Task: estimate the AM05 result for monoclinic Zr6Al2GaN3 [C2/m] (remark: doubtful: it includes the strain energy of another functional's geometry).
Answer: energy of mixing from Zr2GaN and Zr2AlN in the R-3m structure 3.427 meV/atom